With r²SCAN+rVV10, we obtain for AuAlSe2 (I-42m) an electron mass m* in the basal (ab) plane of 0.55 m0 and an effective electron mass in the c direction of 0.39 m0.
With r2SCAN, we obtain for Cu2MnHfS4 (#121) an electron mass m* in the basal (ab) plane of 1.5 m0 and an effective electron mass in the c direction of 1.5 m0.
Calculations on KSbS3 (#4) with r²SCAN+rVV10 yield an electron effective mass me* at 21° from a of 0.46 m0, an electron mass parallel to the b-axis of 1.1 m0 and an electron m* at 9° relative to [101] of 1.1 m0.
With r²SCAN+rVV10, we obtain for Rb2AsP2 (#69) an effective electron mass in the c direction of 0.58 m0, an effective electron mass in the a direction of 0.86 m0 and an electron mass parallel to the b-axis of 1.3 m0.
With r²SCAN+rVV10, we obtain for KNaCdSnS4 (#82) an electron mass m* in the basal (ab) plane of 0.31 m0 and an effective electron mass in the c direction of 0.35 m0.
Calculations on Sn3W(PO4)6 (#146) with r2SCAN yield an electron mass m* in the basal (ab) plane of 18 m0 and an effective electron mass in the c direction of 22 m0.
With r²SCAN+U, we obtain for CrTa2O5N (#12) an electron mass parallel to the b-axis of 0.79 m0, an electron mass 2° off the c-axis of 1.1 m0 and an electron effective mass at 2° from the normal to the bc plane of 5.2 m0.
Calculations on RbGeIBr2 (#11) with r²SCAN+rVV10 yield an electron effective mass me* at 3° from a of 0.18 m0, an electron mass parallel to the b-axis of 1.3 m0 and a me* (3° from c*) of 4.3 m0.
With r²SCAN+rVV10, we obtain for Na2PbGeBr6 (#146) an electron mass m* in the basal (ab) plane of 0.88 m0 and an effective electron mass in the c direction of 0.66 m0.
Calculations on YAlSe3 (#8) with r²SCAN+rVV10 yield an electron mass parallel to the b-axis of 0.28 m0, an electron mass 8° off the c-axis of 2.2 m0 and an electron effective mass at 8° from the normal to the bc plane of 14 m0.
With r²SCAN+rVV10, we obtain for C9H12N2O7S (#2) an electron effective mass at 5° from the normal to the bc plane of 22 m0 and an electron mass 6° off the c-axis of 48 m0.
With r²SCAN+rVV10, we obtain for C12H17NO4S (#4) an effective electron mass in the a direction of 3.2 m0, an electron mass parallel to the b-axis of 11 m0 and a conduction-band effective mass normal to the (001) plane of 17 m0.
With r2SCAN, we obtain for ZnIn2GeN4 (#121) an electron mass m* in the basal (ab) plane of 0.099 m0 and an effective electron mass in the c direction of 0.11 m0.
With r²SCAN+U+rVV10, we obtain for FeIrBr6 (#163) an electron mass m* in the basal (ab) plane of 19 m0.
With r2SCAN, we obtain for CeHS (#194) an electron mass m* in the basal (ab) plane of 0.55 m0 and an effective electron mass in the c direction of 0.57 m0.
Calculations on C12H28B10Si2 (#12) with r²SCAN+rVV10 yield an electron effective mass at 3° from the normal to the bc plane of 3.4 m0, an electron mass 3° off the c-axis of 4.4 m0 and an electron mass parallel to the b-axis of 5.0 m0.
With r²SCAN+U+rVV10, we obtain for TlCoAsCl6 (#149) an electron mass m* in the basal (ab) plane of 11 m0.
Calculations on ZrZnPN (#166) with r2SCAN yield an electron mass m* in the basal (ab) plane of 0.57 m0 and an effective electron mass in the c direction of 3.3 m0.
Calculations on NaIrTl2H6 (P-3m1) with r2SCAN yield an electron mass m* in the basal (ab) plane of 0.48 m0 and an effective electron mass in the c direction of 2.0 m0.
With r2SCAN, we obtain for BaZnAsH (#156) an electron mass m* in the basal (ab) plane of 0.14 m0 and an effective electron mass in the c direction of 1.9 m0.
With r²SCAN+U, we obtain for CaMn2HfO6 (R3) an electron mass m* in the basal (ab) plane of 2.2 m0 and an effective electron mass in the c direction of 1.9 m0.
With r²SCAN+U, we obtain for K2CeReO6 (#99) an electron mass m* in the basal (ab) plane of 1.4 m0.
Calculations on C10H8O2 (#2) with r²SCAN+rVV10 yield an effective electron mass along a direction 3° from [010] of 1.8 m0 and an electron effective mass me* at 9° from a of 11 m0.
With r²SCAN+rVV10, we obtain for AgAuO2 (#12) an electron mass parallel to the b-axis of 0.76 m0, a me* (10° from c*) of 1.0 m0 and an electron effective mass me* at 10° from a of 4.2 m0.
With r2SCAN, we obtain for SrSe2O5 (#2) an electron effective mass me* at 28° from a of 2.0 m0, an electron m* at 4° relative to [10−1] of 4.1 m0 and an effective electron mass along a direction 5° from [010] of 12 m0.
Calculations on CsCoPdF6 (#74) with r²SCAN+U yield an effective electron mass in the c direction of 5.0 m0, an effective electron mass in the a direction of 11 m0 and an electron mass parallel to the b-axis of 12 m0.
With r²SCAN+rVV10, we obtain for CsLiHg2Cl6 (#148) an electron mass m* in the basal (ab) plane of 0.56 m0 and an effective electron mass in the c direction of 1.1 m0.
Calculations on RbNa6SbO6 (#166) with r2SCAN yield an electron mass m* in the basal (ab) plane of 0.35 m0 and an effective electron mass in the c direction of 0.39 m0.
With r²SCAN+U+rVV10, we obtain for NiPNO5 (#31) an effective electron mass in the c direction of 4.3 m0.
Calculations on BaNb(PO4)2 (C2/m) with r2SCAN yield a me* (2° from c*) of 20 m0 and an electron mass transverse to that direction of 5.6 m0.
Calculations on MgCdBr4 (#166) with r²SCAN+rVV10 yield an electron mass m* in the basal (ab) plane of 0.33 m0 and an effective electron mass in the c direction of 0.49 m0.
With r2SCAN, we obtain for CrVS3 (#11) an electron mass 4° off the c-axis of 0.88 m0, an electron mass parallel to the b-axis of 1.1 m0 and an electron effective mass at 4° from the normal to the bc plane of 3.5 m0.